{"formula": "otherwise clean Si(001)-2×1 under −1.5% in-plane strain", "case": "reaction SiH2* → SiH* + H* (decomposition of an adsorbed fragment; the group's H moves to a surface Si atom that is two bonds from its site) bridging the two atoms of one dimer (Si and Si), 2.29 nm² cell", "xc": "r2SCAN+rVV10", "ΔE_ZPE of activation [eV]": -0.10}
{"formula": "hydroxylated (101) surface of α-cristobalite SiO2 with 4.9 single silanol groups nm⁻²", "case": "etch step (*O)3SiF + HF(g) + H2O(g) → (*O)2SiF2 + *OH + H2O(g) (HF breaking the Si-O back bond, with H2O as the proton's relay), 1.63 nm² cell", "xc": "r2SCAN+rVV10", "ZPE correction to the activation energy from the adsorbed state [eV]": -0.05, "ΔZPE of the transition state relative to the separated reactants [eV]": 0.14, "ZPE correction to the co-adsorption energy of the two molecules in the pre-reaction state [eV]": 0.19, "difference in zero-point vibrational energy between the separated products and the separated reactants [eV]": 0.10}
{"formula": "otherwise hydrogen-terminated silicon (001)-(2×1) with one carbon atom in the nearest equivalent top site not bonded to the reaction site", "case": "reaction SiHCl3(g) → SiHCl2* + Cl* (dissociative adsorption) at the two atoms of one dimer (bare Si and bare Si), 2.36 nm² cell", "xc": "r2SCAN+rVV10", "ZPE correction to the activation barrier, relative to the adsorbed state [eV]": -0.01, "ZPE(TS) − ZPE(separated reactants) [eV]": 0.00, "ZPE correction to the adsorption energy of the unreacted adsorbed state [eV]": 0.01, "ZPE correction to the reaction energy, separated reactants → product [eV]": 0.02}
{"formula": "clean silicon (001) surface with a 2×1 reconstruction", "case": "reaction SiH3CH3(g) → SiH2CH3* + H* (dissociative adsorption; SiH2CH3 goes to the Ge atom and H to the Si atom) at neighbouring atoms of two dimers in one row (bare Si and bare Ge), 2.36 nm² cell", "xc": "r2SCAN+rVV10", "ZPE correction to the activation barrier, relative to the adsorbed state [eV]": -0.06, "ZPE(TS) − ZPE(separated reactants) [eV]": -0.03, "ZPE correction to the adsorption energy of the unreacted adsorbed state [eV]": 0.02}
{"formula": "Ge(111) with a monolayer of H (one on each outermost Ge atom)", "case": "etch step (*Ge)3GeH + HBr(g) → (*Ge)2GeHBr + *GeH (HBr breaking the Ge-Ge back bond), 1.25 nm² cell", "xc": "r2SCAN+rVV10", "zero-point energy correction to the barrier relative to the adsorbed reactant [eV]": -0.04, "ΔZPE (separated reactants → TS) [eV]": -0.02, "zero-point energy correction to the adsorption energy prior to reaction [eV]": 0.02, "zero-point energy correction to the reaction energy relative to the separated reactants [eV]": 0.06}
{"formula": "β-Si3N4(0001) terminated with 6.0 NH2 and 6.0 NH groups per nm²", "case": "reaction Hf-N-H* + Si2Cl6 → Hf-N-Si(SiCl3)Cl2* + HCl (next cycle's ligand exchange; following N-H* + HfCl4 → N-HfCl3* + HCl and then N-HfCl3* + NH3 → N-HfCl2(NH2)* + HCl and then N-HfCl2(NH2)* + NH3 → N-HfCl(NH2)2* + HCl and then N-HfCl(NH2)2* + NH3 → N-Hf(NH2)3* + HCl; the grafted Hf is bonded to one N and two NH2 of the surface; SiCl3 = trichlorosilyl), 1.50 nm² cell", "xc": "r2SCAN+rVV10", "ZPE correction to the activation barrier, relative to the adsorbed state [eV]": -0.05, "ZPE(TS) − ZPE(separated reactants) [eV]": 0.05, "ZPE correction to the adsorption energy of the unreacted adsorbed state [eV]": 0.09, "zero-point vibrational contribution to the energy of reaction, from isolated reactants to isolated products [eV]": -0.12}